DFT results

[r²SCAN+rVV10] Ba₃NiAu (001) surface [C2/m, No. 12], Au termination above Ba: E_surf = 0.5 J/m^2
[r²SCAN+rVV10] HfTe₅ (041) surface [Cmcm, No. 63], Te (out of 3 Te) termination above Te, Hf, Te, 3 Te, 2 Te (out of 3 Te) and Te: E_surf = 0.3 J/m^2